DFT results

Mo5Cr3 (Cmmm) | DFT (r2SCAN) | mean atoms-in-molecules (AIM) basin volume for Mo 15.8 Å3 | mean atoms-in-molecules (AIM) basin volume for Cr 11.6 Å3
Pt6In2B (Fm-3m) | DFT (r2SCAN) | platinum 5d occupation number per atom 9.0 | occupied Pt 5d band centre relative to EF -3.92 eV | indium 5s occupation number per atom 1.1 | occupied In 5s band centre relative to EF -7.22 eV | indium 5p occupation number per atom 2.0 | occupied In 5p band centre relative to EF -5.09 eV
cadmium gallium oxide spinel | DFT (r2SCAN) | average Bader charge of Cd 1.27 e | average Bader charge of Ga 1.98 e | average Bader charge of O -1.31 e
Zn4MnO5 (P3m1) | r²SCAN+U | hole effective mass in the ab plane 7.2 mₑ
Mg5CrSe6 (C2/m) | DFT (r2SCAN) | chromium 3d occupation number per atom 4.7 | mean energy of the filled chromium 3d states measured from the valence band edge -2.14 eV | selenium 4p occupation number per atom 5.3 | mean energy of the filled selenium 4p states measured from the valence band edge -3.70 eV
Tl2PbSiTe4 (I-42m) | r²SCAN + SOC | bandgap (r2SCAN, SOC included) 0.38 eV
Ti4Co4Ge7 (I4/mmm) | DFT (r2SCAN) | interband contribution to ε2 at 0.5 eV 74 | interband contribution to ε2 at 0.75 eV 51 | interband contribution to ε2 at 1 eV 35 | interband contribution to ε2 at 1.25 eV 23 | interband contribution to ε2 at 1.5 eV 20 | interband contribution to ε2 at 2 eV 16
Cs2Rb3OsO6 (C2/m) | DFT (r2SCAN) | magnetization 0.047 T
Ca2Pt3GaGe4 (P-4m2) | DFT (r2SCAN) | color coordinate L* 76 | CIELAB red-green coordinate a* 1 | b* value 2 | chroma C* 2
C24H22FeN4O2 (P-1) | r²SCAN+rVV10 | dNN(N–H) 1.03 Å | dNN(H–C) 1.08 Å | dNN(C–O) 1.24 Å | dNN(N–C) 1.34 Å | first-neighbor distance r(C–C) 1.39 Å | dNN(Fe–C) 2.02 Å
ordered PuBr1.5Cl0.5 (C2/m) | r²SCAN+rVV10 | net magnetization 2.00 μB per atom
K3PmY2Se6 (C2/m) | r²SCAN+rVV10 shifted to the HSE06 gap (remark: 4f levels left out) | energy at which direct absorption first reaches 1 per micrometre 3.47 eV | calculated absorption onset energy minus bandgap 0.75 eV | energy at which direct absorption first reaches 10 per micrometre 3.58 eV | direct absorption coefficient at 589 nm 0.00 per μm | maximum theoretical PV efficiency for a 0.5-micrometer-thick absorber (direct absorption only) 1.2 %
La3Pt4Cu2 (C2/m) | DFT (r2SCAN) | unscreened free-carrier plasma energy ħω_p 3.27 eV | minimum principal-axis bare plasma energy ħω_p,min 2.42 eV | lowest-energy plasmon 11.27 eV | solar-weighted absorptance of an optically thick sample 48 % | T_vis of a 10 nm film 22 % | width of the hyperbolic frequency range 0.00 eV
ZrMnGa5 (P4/mmm) | DFT (r2SCAN) | zirconium 4d occupation number per atom 3.3 | occupied Zr 4d band centre relative to EF -2.68 eV | manganese 3d occupation number per atom 5.9 | occupied Mn 3d band centre relative to EF -2.07 eV | gallium 4s occupation number per atom 1.1 | occupied Ga 4s band centre relative to EF -6.68 eV
SnNb(PO4)2 (C2/m) | DFT (r2SCAN) | formation energy -2.30 eV per atom
Ag3Cr2TiSe6 (C2/m) | DFT (r2SCAN) | magnetization 0.21 T | spin polarisation P(EF) -100 %
Ba3PdZn3 (C2/m) | DFT (r2SCAN) | average volume per atom 30.8 A^3/atom
Ti2ON2 (P1) | r²SCAN shifted to the HSE06 gap | RI at 589 nm (vibration direction 44° from b) 3.27 | n(589 nm) at 29° from the a axis 3.35 | n at 589 nm along the indicatrix axis 45° from the crystallographic c axis 3.41
ScCrZn4 (F-43m) | r²SCAN + SOC | μ₀M_spin 0.38 T
Sr2Au4GaGe3 (P-4m2) | DFT (r2SCAN) | unscreened free-carrier plasma energy ħω_p 5.25 eV | minimum principal-axis bare plasma energy ħω_p,min 4.65 eV | lowest-energy plasmon 12.81 eV | plasmonic quality factor −ε1/ε2 at 633 nm 0.34 | solar-weighted absorptance of an optically thick sample 37 % | T_vis of a 10 nm film 32 %
V4CrPt5 (P4/mmm) | DFT (r2SCAN) | bulk resistivity times mean free path along the axis where the product is largest 21.3 ×10⁻¹⁶ Ω m²
TmAg2In (Fm-3m) | DFT (r2SCAN) | unscreened free-carrier plasma energy ħω_p 5.09 eV | lowest-energy plasmon 11.99 eV | plasmonic quality factor −ε1/ε2 at 633 nm 0.03 | solar-weighted absorptance of an optically thick sample 42 % | T_vis of a 10 nm film 23 % | avg. Im ε_inter for λ from 800 to 2500 nm 19
RbAgSeO4 (P63) | DFT (r2SCAN) | hole effective mass in the ab plane 2.7 mₑ
CaFe2Sb2(PO4)6 (R-3) | r²SCAN+U | modulus of rigidity 53.4 GPa | Young's modulus 129 GPa | Poisson's ratio σ 0.21 | mass density 3.61 g/cm³ | bulk modulus (K) 70.0 GPa | universal anisotropic index 0.48